Computed values

Crystal	Functional	Remark	Result
gas-phase reaction BH2(NEtMe) → BH + HNEtMe	PBE0-D3(BJ)	not checked against measurements; the saddle lies below the separated products	one-step activation enthalpy at 298 K 433.6 kJ/mol; single-step entropy of the transition state relative to the reactants at 298 K and 1 bar -2 J/(mol K)
the gas-phase abstraction SiH2Cl2 + SiCl3 → SiH2Cl + SiCl4	ωB97M-V//ωB97X-D3(BJ)	this method missed its lab check on activation energies	Δ‡H at 298 K (doublet PES, referenced to separated reactants) 74.5 kJ/mol